Computed values

Q: What does r2SCAN+rVV10 give for C7H5NO3S (P2_1/c, monoclinic)?
A: The theoretical band gap Eg is 3.8 eV.

Q: What does r2SCAN give for AcNiSbH (P3m1)?
A: The theoretical band gap Eg is 0.0 eV.

Task: estimate the HSE06 result for CuP2O6 (C2/c, monoclinic).
Answer: theoretical band gap Eg 3.9 eV

Q: What does HSE06 give for Rb6AlP3 (P2_1/m, monoclinic)?
A: The theoretical band gap Eg is 1.2 eV.

Q: What does HSE06 give for MgCN2 (Pnma, orthorhombic)?
A: The theoretical band gap Eg is 5.7 eV.

Task: estimate the HSE06 result for Rb2NaIrO6 (Fm-3m, cubic).
Answer: theoretical band gap Eg 1.3 eV

Q: What does HSE06 give for AgCuGaF6 (C2/c, monoclinic)?
A: The theoretical band gap Eg is 3.3 eV.

Q: What does HSE06 give for SrW8O24 (I-42m, tetragonal)?
A: The theoretical band gap Eg is 0.0 eV.